Compound; System; Theory; Remark; Log10 of the net rate per site in s⁻¹, ignoring competing reactions (150 °C); Log10 of the net rate per site in s⁻¹, ignoring competing reactions (250 °C); Log10 of the net rate per site in s⁻¹, ignoring competing reactions (350 °C)
Cu(111) (clean surface); "reaction Hf(NMe2)4 → C8H23HfN4* + H* (by C-H scission; Hf(NMe2)4 = tetrakis(dimethylamido)hafnium) at a full inhibitor layer of thiophene (bound by thiophene → C4H3S* + ½ H2; 4.7 per nm²), less one molecule per cell,, supercell area 1.48 nm², p_gas = 10 Pa"; transition-state theory on rev-vdW-DF2//r2SCAN+rVV10; "not checked against measurements; a product has no bond to the surface, and might desorb; assumes that the H is carried off; with estimated vibrations"; -12.8; -11.4; -10.4